When MgHgSe2 (R3m) is calculated with r2SCAN+rVV10, the r.m.s. amplitude of thermal vibration of Mg along the c-axis at T = 298 K is 0.146 Å, the rms vibrational amplitude of magnesium in a direction perpendicular to c at 298 K is 0.140 Å, the r.m.s. amplitude of thermal vibration of Hg along the c-axis at T = 298 K is 0.194 Å, the rms vibrational amplitude of mercury in a direction perpendicular to c at 298 K is 0.209 Å, the r.m.s. amplitude of thermal vibration of Se along the c-axis at T = 298 K is 0.142 Å and the rms vibrational amplitude of selenium in a direction perpendicular to c at 298 K is 0.147 Å.
When Ti2Ag (I4/mmm) is calculated with r2SCAN, the Ti root mean square displacement (1D RMSD) at 298 K is 0.074 Å and the Ag root mean square displacement (1D RMSD) at 298 K is 0.089 Å.
When CsTmZnSe3 (Cmcm) is calculated with r2SCAN+rVV10, the Cs root mean square displacement (1D RMSD) at 298 K is 0.145 Å, the Tm root mean square displacement (1D RMSD) at 298 K is 0.098 Å, the Zn root mean square displacement (1D RMSD) at 298 K is 0.114 Å and the Se root mean square displacement (1D RMSD) at 298 K is 0.101 Å.
When WZnN2 (P6_3/mmc, #194) is calculated with r2SCAN with spin–orbit coupling (remark: The undoped crystal's own electrons and holes change the coefficient by 10 μV/K or more up to 10¹⁸ per cm³ at 600 K and up to 10¹⁹ at 900 K, and the second set's often at heavier doping and lower temperature too. Those values, of which some even have their sign reversed, hang on the gap, and on giving electrons and holes the same relaxation time. r2SCAN usually makes a gap too narrow. HSE06 gives these bands a gap of 0.95 eV), the σ/τ at zero doping and T = 300 K is 0.00022 ×10¹⁸ per Ω m s, the σ/τ at zero doping and T = 600 K is 0.067 ×10¹⁸ per Ω m s and the σ/τ at zero doping and T = 900 K is 0.57 ×10¹⁸ per Ω m s.
When Zn4Dy8Ba5O21 (I4/m, #87) is calculated with r2SCAN, the εs is 19.
We ran PBEsol with spin–orbit coupling on In2PtSr (Cmcm, #63) and found that its critical temperature for superconductivity with Coulomb parameter μ* = 0.10 is 0.00 K and its critical temperature for superconductivity with Coulomb parameter μ* = 0.16 is 0.00 K.
We ran r2SCAN on AlMgGd3S7 (P6_3, #173) and found that its r.m.s. amplitude of thermal vibration of Gd along the c-axis at T = 298 K is 0.091 Å, its rms vibrational amplitude of gadolinium in a direction perpendicular to c at 298 K is 0.090 Å, its r.m.s. amplitude of thermal vibration of Mg along the c-axis at T = 298 K is 0.085 Å, its rms vibrational amplitude of magnesium in a direction perpendicular to c at 298 K is 0.091 Å, its r.m.s. amplitude of thermal vibration of Al along the c-axis at T = 298 K is 0.076 Å and its rms vibrational amplitude of aluminum in a direction perpendicular to c at 298 K is 0.092 Å.
We ran r2SCAN+U+rVV10 on Mn2K3Cl7 (I4/mmm, #139) (remark: has imaginary modes) and found that its largest imaginary phonon frequency is -47 cm-1, its highest phonon frequency ω_max is 310 cm-1 and its maximum longitudinal phonon frequency at the Gamma point is 308 cm-1.